Calculated properties

According to GGA-PBEsol, Co3Ir (space group P-6m2) (biaxially strained by +1% in the (0001) plane) has a net magnetic moment μ of 1.26 μB per atom.

According to GGA-PBEsol, rock-salt vanadium mononitride (space group Fm-3m) (in the VC lattice) has a net magnetic moment μ of 0.00 μB per atom.

According to GGA-PBEsol, CoMn (space group R-3m) (+2.4% shear, axes [11-20] and [0001]) (remark: doubtful) has a net magnetic moment μ of 0.00 μB per atom.

At the PW91 level, D023 MnPd3 (space group I4/mmm) (moments aligned ferromagnetically) shows a net magnetic moment μ of 1.17 μB per atom.

At the r²SCAN level, Cr3NaO8V (space group Cm) shows a net magnetic moment μ of 0.61 μB per atom.

At the PBE+U level, CoCs3O3 (space group P2_1/c) shows a net magnetic moment μ of 0.57 μB per atom.

At the GGA-PBE level, manganese ditelluride (space group Pa-3) shows a net magnetic moment μ of 1.07 μB per atom.

At the MS2 level, Fe2Co3Ni3 (space group P-4m2) shows a net magnetic moment μ of 1.56 μB per atom.

At the GGA-PBE level, CrCuPb2Bi (space group P42/mnm) shows a net magnetic moment μ of 0.00 μB per atom.

According to GGA-PBEsol, Fe13Mn3 (space group P4/mmm) has a net magnetic moment μ of 1.88 μB per atom.

At the PW91 level, Ba2La2MnO6 (space group I4/mmm) (ε_[110] = -0.5%, uniaxial) shows a net magnetic moment μ of 0.37 μB per atom.

At the WC+U level, MgNiO2 (space group C2/m) (biaxially strained by +1.5% in the (001) plane) shows a net magnetic moment μ of 0.50 μB per atom.